DFT results

orthorhombic Ge2N2O (Cmc2_1); HSE06; longest N–X distance (X = first-shell neighbor): 1.828 Å
triclinic C12H8N2O4 (P-1), P = 1 GPa; HSE06+D3; longest N–X distance (X = first-shell neighbor): 1.338 Å; ΔV/V_0: -5.682 %
triclinic C7H7NO3S (P-1), P = 6 GPa; r2SCAN+D3(BJ); longest N–X distance (X = first-shell neighbor): 1.230 Å; ΔV/V_0: -18.70 %
Zr3AlN (Cmcm), +2% uniaxial strain along [010]; r2SCAN; longest N–X distance (X = first-shell neighbor): 2.299 Å; average transverse strain: -0.504 %
C10H6N4O4 (Fmmm), at 1 GPa; r2SCAN+D3(BJ); longest N–X distance (X = first-shell neighbor): 1.054 Å; ΔV/V_0: -4.538 %
C5H8F4N2O (C2/c), +1.5% biaxial strain in the (001) plane; r2SCAN+D3(BJ); longest N–X distance (X = first-shell neighbor): 1.465 Å
orthorhombic LaTiNO2 (I2_12_12_1), under biaxial strain of +1% in the (001) plane; r2SCAN; longest N–X distance (X = first-shell neighbor): 1.946 Å; ε_⊥ (normal to the (001) plane): -0.670 %
C2As2F12N2Te4 (P21/c), at 2 GPa; HSE06+D3; longest N–X distance (X = first-shell neighbor): 1.153 Å; ΔV/V_0: -10.44 %
monoclinic C5H5ClIN (P2_1/m), uniaxial [001] strain of -2.25%; HSE06+D3; longest N–X distance (X = first-shell neighbor): 1.047 Å
monoclinic CH7N7O4 (Pc), P = 4.5 GPa; HSE06+D3; longest N–X distance (X = first-shell neighbor): 1.358 Å; ΔV/V_0: -14.76 %
AgAuN2O6 (P2), at 8 GPa; PBEsol; longest N–X distance (X = first-shell neighbor): 1.287 Å; ΔV/V_0: -13.12 %
monoclinic Ga5NPAs3 (Cm), P = 6 GPa; HSE06; longest N–X distance (X = first-shell neighbor): 2.102 Å; ΔV/V_0: -5.840 %